Computed values

compound; symmetry; case; method; result
Cd3PI3; Pm; -; r2SCAN; "cell length a 7.382 angstrom; length of lattice vector b 4.472 angstrom; c-axis lattice parameter 7.777 angstrom; density 4.844 g/cm³; mean NN distance 2.666 angstrom; β (conventional cell) 90.13 °"
GaAl3As2PSb; Pm; (001)-plane biaxial strain: +1%; HSE06; "cell length a 7.118 angstrom; length of lattice vector b 4.106 angstrom; c-axis lattice parameter 7.032 angstrom; density 3.890 g/cm³; mean NN distance 2.458 angstrom; distance from arsenic to the closest atom in its first coordination shell 2.460 angstrom"
C2F6O3; P-1; at a pressure of 4.5 GPa; r2SCAN+D3(BJ); "cell length a 4.430 angstrom; length of lattice vector b 6.919 angstrom; c-axis lattice parameter 7.249 angstrom; density 2.845 g/cm³; mean NN distance 1.341 angstrom; distance from oxygen to the closest atom in its first coordination shell 1.384 angstrom"
BaCuAs2; Cmcm; -; r2SCAN; "cell length a 4.712 angstrom; length of lattice vector b 17.05 angstrom; c-axis lattice parameter 4.551 angstrom; density 6.374 g/cm³; mean NN distance 2.737 angstrom; distance from copper to the closest atom in its first coordination shell 2.515 angstrom"
Ta2Li; P21/m; -; r2SCAN; "cell length a 2.683 angstrom; length of lattice vector b 4.746 angstrom; c-axis lattice parameter 8.461 angstrom; density 11.37 g/cm³; mean NN distance 2.683 angstrom; β (conventional cell) 90.94 °"
cerium manganese germanide CeMnGe; P4/nmm; -; PBEsol; "cell length a 4.170 angstrom; c-axis lattice parameter 6.418 angstrom; density 7.965 g/cm³; mean NN distance 2.563 angstrom; average bond length from Ge to its 4 closest atoms 2.432 angstrom"
Sc6O; P-31m; at 2 GPa; r2SCAN; "cell length a 5.654 angstrom; c-axis lattice parameter 5.168 angstrom; density 3.316 g/cm³; mean NN distance 2.227 angstrom; distance from scandium to the closest atom in its first coordination shell 2.227 angstrom; distance from Sc to its farthest first-shell neighbor 2.227 angstrom"
Ca4Cd4SiGe3; I4mm; -; r2SCAN; "cell length a 6.214 angstrom; c-axis lattice parameter 14.66 angstrom; density 5.022 g/cm³; mean NN distance 2.904 angstrom"